Compound; Symmetry; Functional; Remark; Enthalpy of mixing ΔH_mix from the F-43m end members Sn6SiO8 and Pb6SiO8 [meV atom⁻¹]
orthorhombic SnPb5SiO8; Imm2; MACE-MPA-0+D3(BJ) (machine-learned potential); doubtful: the cell and its end members may not have kept one structure; -7.849